Crystal; Space group; System; Method; Remark; Result; experimental value
tetragonal YP; I4/mmm, tetragonal; -; DFT-PBEsol; -; "calculated density 4.527 g cm⁻³; mean NN distance 2.801 Å; average distance between P and its 6 nearest neighbours 2.801 Å"; YP (Fm-3m): density = 4.32 g/cm³ (X-ray)
cubic IrNbTa₂; Fm-3m, cubic; neutral iridium monovacancy, supercell size: 32 atoms, reference: pure elements; r²SCAN+rVV10; doubtful: it includes the strain energy of another functional's geometry; E_f 5.31 eV; -
trigonal MoWP₂Cl₂; P3m1, trigonal; neutral molybdenum antisite on the tungsten site, 24-atom supercell at +2.25% equibiaxial strain parallel to (0001), pure elements as reservoirs; PET-MAD-S 1.6+D3(BJ) (machine-learned potential); -; E_f -0.37 eV; -
monoclinic HfGe₂SiO₈; P2/m, monoclinic; -; DFT-PBEsol; -; computed Eg 1.85 eV; -